Computed values

the breaking in water of the hafnium–oxygen bond of Hf(OH)3-OHf(OH)3, a cluster mimicking HfO2, by NH2OH binding through its own oxygen (3 extra explicit H2O, [etchant] = 1 M, incoming ligand coordinates to the metal first) was studied in ωB97M-V/SMD//B3LYP-D4 (remark: this method missed its lab check; includes the metal's uptake of water; the metal may hold too few waters; forms with a further bridge, which can be much lower, were left out), where its Gibbs energy of activation Δ‡G for TS1 measured from the isolated reactants (formation of the Hf-O bond, 25 °C) equals -69.3 kJ mol⁻¹, its relative Gibbs energy ΔG of the intermediate (bond uncleaved, incoming non-water group bound to the metal, 25 °C, separated reactants as zero) equals -120.6 kJ mol⁻¹, its G_rel(TS2) at 25 °C (Hf–O bond rupture, isolated reactants = 0) equals -64.0 kJ mol⁻¹ and its product-complex free energy at 25 °C, referenced to the free reactants equals -85.3 kJ mol⁻¹.
Within HSE06, the Ca_{Ga}–Cd_{Ga} complex in hexagonal gallium nitride (spin state with total moment 0 μB for defect charge 0 and 1 μB for defect charge -1) (remark: the spin is unsure; may be a broken-symmetry spin state; from an extrapolated curve; such values missed their lab check) is found to have a relaxation energy in charge state 0, from the equilibrium geometry of charge state -1 of 0.50 eV and a Huang–Rhys factor on the q = 0 potential energy surface, starting from the q = -1 structure of 14.
Within HSE06 on r2SCAN geometries, a Zn atom (bonded to 4 O; 3.32 Å from the defect) at an O vacancy (charge +2; the missing O was bonded to 4 Zn; nearest metals Zn at 1.9 Å, Zn at 2.1 Å, Zn at 2.4 Å, Zn at 3.0 Å and Zn at 3.3 Å) in amorphous Ga-Zn-O with Ga:Zn = 1:2 (remark: such values missed their lab check; a learned potential made the glass) is found to have a ⁶⁷Zn quadrupole coupling constant (C_Q) of -19.2 MHz.
Within ωB97X-D3(BJ), the activated complex in the gas-phase protolytic reaction between ZrCl3I and HI that yields ZrCl2I2 and HCl (singlet reaction channel) is found to have a distance between the Zr and Cl atoms of the bond being broken of 2.53 angstrom, a Mayer bond order of the breaking Zr–Cl bond of 0.67, a distance between the H and I atoms of the bond being broken of 1.83 angstrom, a Mayer bond order of the breaking H–I bond of 0.54, a Zr-I distance (forming bond) of 2.94 angstrom and a Mayer bond order of the developing zirconium–iodine bond of 0.61.
Within harmonic transition-state theory on RPBE//rev-vdW-DF2, the dissociation of adsorbed HCHO into adsorbed HCO and H on PF3-precovered Ru(0001) (2.9 PF3 per nm²) (surface cell area 1.02 nm²) (remark: any barrier to entering the layer is left out) is found to have a log10 of the reactive sticking coefficient at 300 °C, neglecting site blocking by the layer of -0.7.
H diffusion along the coincidence interface between Cu (111) and the N-terminated (0001) face of WC-type TaN (lattices matched 4:3 by surface cells, in-plane rotation 30°, TaN lattice strained to fit by -0.6% and -0.6%) was studied in RPBE (remark: the same calculation in r2SCAN missed its lab check; an idealized interface), where its E_seg relative to the most stable bulk Cu site (negative = bound) equals -0.57 eV.
An O atom (bonded to 3 In and 1 Zn; to 2 In and 1 Zn without the defect; 3.60 Å from the defect) at an O vacancy with one H 2.3 Å away (charge -1; as H on metal; the missing O was bonded to 1 In and 3 Zn; the metals nearest to the vacant site are In at 1.9 Å, Zn at 2.0 Å, Zn at 2.2 Å, Zn at 2.2 Å and In at 3.0 Å) in amorphous In-Zn-O with In:Zn = 1:1 was studied in r²SCAN (remark: not checked against measurements; a learned potential made the glass; it may ionize in a larger cell; metals trap two of the electrons, and in HSE06 such forms are almost never as stable as charge +1; without the cell's charged background, about 0.2 eV higher per unit of positive charge; with the core hole its sign may differ), where its ΔEB(O 1s, initial state) with respect to the pristine-film O average equals 0.27 eV and its change in the atom's initial-state O 1s binding energy on introducing the defect equals 0.20 eV.
Within ωB97X-D3(BJ), the gas-phase conversion of RuOF4 to RuO(SiCl3)F3 via silylation by SiHCl3 with release of HF is found to have a r(H–F) for the bond formed in the second product of 0.93 angstrom and a Mayer bond order of the new H-F bond in the second product of 0.97.